When random substitution of tungsten by tantalum in tungsten (space group No. 229) (N_defects/N_sites = 25.0/100) is calculated with GGA-PBEsol, the typical distance from Ta to the nearest Ta is 2.77 Å, the typical distance from Ta to the nearest W is 2.73 Å and the typical distance from W to the nearest W is 2.71 Å.